Simulation summary

- V6AlZn (space group Amm2): HISS electronic density of states near the Fermi level (within about 0.2 eV) 0.602 states/eV per atom
- PbCoNb (space group F-43m), at the lattice parameters of NbIrPb: rSCAN maximum local spin moment 0.000 μ_B
- Zn3InAlS6 (space group R3m): rVV10 formation energy -0.85 eV per atom
- Zn2LiNaCs2O4 (space group Cm): DFT (PBEsol) bulk modulus K 45 GPa